Crystal; Symmetry; System; Theory; Remark; Isotropic ²³Na hyperfine coupling a [MHz]; Axial ²³Na hyperfine coupling b (A∥ = a + 2b) [MHz]
wurtzite AlN; P63mc; Na on Al's site, charge +2, spin 1, about C3v symmetry, nucleus: Na with 4 N at 2.21 to 2.28 Å, part of the defect, 2.21 Å from the atom with the most spin; PBEsol on HSE06 geometries; "the ground state is unsure; may be spin-contaminated; the isotropic part lacks core polarization"; 22.4; -8.69
α-quartz SiO2; P3221; N on O's site next to interstitial Na, charge -1, spin 1/2, about C1 symmetry, nucleus: Na with 3 O at 2.25 to 2.27 Å and 1 N at 2.28 Å, part of the defect, 2.8 Å from the atom with the most spin; DD-PBE0 on HSE06 geometries; "this charge is never the stable one; the isotropic part lacks core polarization"; 99.8; 8.32